Simulation summary

MgHfAl (space group Pmmn) / DFT (r2SCAN) / magnetization M 0.00 μB per atom
Ti5SiSb2H2 (space group I4/mcm) / DFT (r2SCAN) (remark: the magnetic order is undecided) / magnetization M 0.08 μB per atom